Computed values

## amorphous InGaZnO4 cooled from the melt at 3 K/ps, O atom (bonded to 1 In and 2 Ga; 2.94 Å from the defect) at an O vacancy holding one H (charge +1; as H on metal; the missing O was bonded to 3 In; nearest metals In at 2.1 Å, In at 2.1 Å, In at 2.2 Å, Zn at 2.9 Å and Ga at 3.4 Å)
HSE06 on r²SCAN geometries results
remark: such values missed their lab check; a learned potential made the glass
quadrupole coupling C_Q of ¹⁷O: 6.24 MHz